We ran SCAN on NbSn2PtTe4Se4 (P2/m) (remark: doubtful: it includes the strain energy of another functional's geometry) and found that its NbSn2PtTe8–NbSn2PtSe8 mixing energy (P2/m endmembers as reference) is 2.108 meV/atom. We ran PET-OMat-S (machine-learned potential) on a Sc atom occupying a Mn lattice site in Heusler MnRu2Sb (1 in every 8 substituted) and found that its substitution energy is -1.8 eV. We ran hybrid DFT (HSE06) on ZrTiO4 (Pmma) and found that its a-axis length is 6.697 Å, its lattice parameter b is 3.113 Å, its cell length c is 13.32 Å, its mass density is 4.858 g/cm^3, its ⟨d_NN⟩ is 2.004 Å and its average distance from Ti to its 6 nearest neighbors is 2.002 Å. In the lab, ZrTiO4 (orthorhombic, Pbcn) shows a density of 5.15 g/cm³ (theoretical density from unit cell). When HfPdCu (P4/mmm) is calculated with MACE-MPA-0 (machine-learned potential), the lowest q = 0 optical phonon frequency ν_opt (minus sign if imaginary) is 71.31 cm^-1. When the (11-20) face of Sc2SbTe (R-3m) (film 8.2 angstroms in thickness) is calculated with TASK, the electronic DOS in a window of about ±0.2 eV centered on the Fermi energy is 0.577 states/eV per atom. When the (100) surface of CaScTaIr2 (I-4m2) (8.7 Å film) is calculated with DFT (LDA), the electronic DOS in a window of about ±0.2 eV centered on the Fermi energy is 0.875 states/eV per atom. When the (110) surface of Zr4Ag (I4/m) (10.0 Å film) is calculated with DFT (LDA), the electron work function is 2.9 eV. We ran hybrid DFT (HSE06) on La2Te3 (Fddd) and found that its ΔE_f is -1.8 eV per atom. In the lab, La2Te3 (I-43d) shows a formation enthalpy of -724 kJ/mol, or -1.5 eV/atom (298 K). We ran hybrid DFT (HSE06) on a (010)-oriented film of Ag2Cu2TeO6 (roughly 9 angstroms thick, using the ordered phase's crystallographic axes, outermost copper atoms replaced by zinc) and found that its ionisation energy is 5.6 eV. When the (001) face of SrCa2Te3 (Immm) (film 13.6 angstroms in thickness) is calculated with HSE12+SOC, the ionisation energy is 4.9 eV. When Cd5Zn3Se6Te2 (R3m) is calculated with HSEsol, the computed largest spacing between adjacent energy levels near the Fermi level is 0.513 eV and the computed energy of the lowest unoccupied state relative to the highest occupied state is 0.513 eV. When an As atom occupying a Sb lattice site in Y2Pt9Sb (P4/mmm) (1 in every 4 substituted) is calculated with DFT (r2SCAN), the electronic DOS in a window of about ±0.4 eV centered on the Fermi energy is 0.464 states/eV per atom. When the (110) face of BaAg2Sb2 (P4/nmm) (film 7.2 angstroms in thickness) is calculated with MS0, the electron work function is 4.0 eV. We ran DD-RSH-CAM on chalcopyrite CdSnP2 and found that its computed largest spacing between adjacent energy levels near the Fermi level is 1.084 eV and its computed energy of the lowest unoccupied state relative to the highest occupied state is 1.084 eV. In experiments on it, the band gap is 1.17 eV (chalcopyrite, 298 K, direct). We ran DFT (r2SCAN) on VIn4 (Im-3m) and found that its electronic DOS in a window of about ±0.4 eV centered on the Fermi energy is 0.503 states/eV per atom, its spin polarization near the Fermi level is -52.24 % and its highest spin magnetic moment among all atomic sites is 1.052 μB. We ran DFT (r2SCAN) on Ni2H (P-3m1) and found that its a-axis length is 2.517 Å and its cell length c is 4.188 Å.